[r2SCAN] Ge-doped Al at 850 K: grain-boundary segregation free energy ΔG_seg = -0.375 eV, segregation energy at the most favorable site = -0.427 eV, excess volume per solute atom = 1.99 Å3
[r2SCAN+rVV10 with HSE06 band edges] MoTe2(0001) (P6_3/mmc) on a GaN(10-10) (P6_3mc) substrate: valence-band edge of MoTe2 above that of GaN = 1.08 eV, conduction-band edge of MoTe2 above that of GaN = -0.912 eV
[r2SCAN+rVV10 with HSE06 band edges] monolayer CdBr2 stacked on monolayer WSeS: conduction-band edge of CdBr2 above that of WSeS = 0.481 eV
[r2SCAN] CdNb on amorphous Al2O3 (remark: a learned potential made the glass): work function of the separated electrode = 3.87 eV, unrelaxed work of adhesion = 0.635 J/m²
[r2SCAN+rVV10 with HSE06 band edges] SrZn2As2(10-11) (P-3m1) on a GaAs(110) (F-43m) substrate: valence-band edge of SrZn2As2 above that of GaAs = 0.683 eV, conduction-band edge of SrZn2As2 above that of GaAs = 0.465 eV
[r2SCAN+rVV10 with HSE06 band edges] monolayer WSeTe stacked on monolayer Mo0.75W0.25Te2 (remark: this method failed a lab check: barrier for holes): valence-band edge of Mo0.75W0.25Te2 above that of WSeTe = -0.298 eV
[r2SCAN+rVV10 with HSE06 band edges] La2O3(110) (Ia-3) on a BaTiO3(110) (P4mm) substrate: valence-band edge of La2O3 above that of BaTiO3 = -0.154 eV, conduction-band edge of La2O3 above that of BaTiO3 = 1.47 eV
[r2SCAN+rVV10] Fddd Sc2S3(001) on P-1 In4Sn3O12(001): work of separation = 1.32 J/m², shortest distance across the interface = 1.95 Å, interface dipole potential = 0.655 eV
[r2SCAN+rVV10] HfS2(0001) (P-3m1) on TlCl(110) (Pm-3m): work of separation = 0.290 J/m², shortest distance across the interface = 3.34 Å, interface dipole potential = 0.000349 eV
[r2SCAN+rVV10] P6/mmm AlB2(0001) on P6/mmm ScB2(10-11): work of separation = 3.27 J/m², shortest distance across the interface = 1.81 Å, contact potential difference = 2.22 eV
[r2SCAN] monoclinic ZrTiC [C2/m]: magnetization M = 0.00 μB per atom
[r2SCAN+rVV10] PtAl(100) (P2_13) on TiC(100) (Fm-3m): work of separation = 2.25 J/m², shortest distance across the interface = 2.05 Å, contact potential difference = -0.0378 eV